* HgZnSeTe (R3m, #160): PBE0 theoretical energy band gap 0.77 eV
* zinc-blende GeC (F-43m), -2.25% biaxial strain in the (110) plane: PBEsol softest optical mode frequency at q = 0 (negative if unstable) 673.6 cm-1, average ε_∞ 7.747, long-wavelength refractive index n_∞ averaged over polarisation directions 2.783